DFT results

At the DD-RSH-CAM level, interstitial Ag (Ag$_{i}$) in diamond (carbon) (remark: a lower state may be missing; not converged with the cell's size; less sure for a partly filled d or f shell; this method missed its lab check) shows a trap level E$_t$ − E$_v$ (+1/0) of 2.38 eV, a trap depth E$_c$ − E$_t$ (+1/0) of 3.18 eV, a trap level E$_t$ − E$_v$ (0/-1) of 3.81 eV and a trap depth E$_c$ − E$_t$ (0/-1) of 1.75 eV.

According to ωB97M-V/SMD//B3LYP-D4 with 12 explicit outer waters, [Al(H$_2$O)$_6$]³⁺ + C$_6$H$_5$O⁻ ⇌ [Al(C$_6$H$_5$O)(H$_2$O)$_5$]²⁺ + H$_2$O in water (ligand, in any protonation state: phenolate) (remark: this method missed its lab check; the method's mean absolute error on like measurements is 1.8 log units) has a lg K for complex formation at 25 °C of 4.1 and a standard free energy of reaction (ΔG°_r, 25 °C) of -23.4 kJ/mol.

At the BEEF-vdW on rev-vdW-DF2 geometries level, an ordered monolayer of the thiol C12H10S (R-SH → RS* + H*, R = biphenyl-4-yl, H* on a surface anion) on bare m-HfO$_2$(001) surface (grafting density 2.53 molecules/nm², 2 per simulation cell) (remark: not checked against measurements; includes a rearrangement of the surface) shows an energy of reaction per attached molecule starting from the unfunctionalised substrate and the gas (negative if downhill) of -1.65 eV.

According to r2SCAN on r2SCAN+rVV10 geometries, one CO2 molecule in a-C:H with 36 at.% H (modeled as C$_{96}$H$_{54}$) (most stable location in one simulation box, center-to-nearest-atom distance in undisturbed glass: 2.25 Å, shortest contact: O···H 2.31 Å) (remark: not checked against measurements; the glass is a bond-switching model; for the intact gas, which may also react with the glass) has a ΔE$_{sol}$ (free gas → dissolved state, negative if exothermic) of 0.09 eV.